Simulation summary

When Ba3SeS2 [Immm, no. 71] is calculated with r2SCAN+rVV10, the E(VB) − E(VB−1) is 0.00 eV. We ran r2SCAN meta-GGA on TlInCr2O8 [C2/m, no. 12] and found that its E(VB) − E(VB−1) is 0.16 eV.